First-principles data

With DFT-LDA, we obtain for KCaSb (P63/mmc) a ΔEf of -0.9 eV atom⁻¹.
With PET-MAD-S 1.6 (machine-learned potential), we obtain for In4P3As (P3m1) (+0.8% strain applied along the [0001] axis) a lowest zone-center optical phonon frequency (negative if imaginary) of 41.70 cm⁻¹.
Calculations on Mg4ZnCdS6 (C2/m) (at 20 GPa) with DD-RSH-CAM yield a calculated energy gap of 3.4 eV.
With PBEsol on HSE06 bands with spin–orbit coupling, we obtain for ScInGa2N4 (R-3m) ((0001) in-plane biaxial strain of +2.4%) a directionally averaged electron mobility at 300 K of 431.1 cm²/Vs, an average electron mobility in the strained plane at 300 K of 431.9 cm²/Vs, an electron mobility perpendicular to the strained plane at 300 K of 429.5 cm²/Vs, a directionally averaged hole mobility at 300 K of 48.30 cm²/Vs, an average μh in the strain plane at 300 K of 35.01 cm²/Vs and a μh,⊥ (⊥ to strained plane, T = 300 K) of 74.89 cm²/Vs.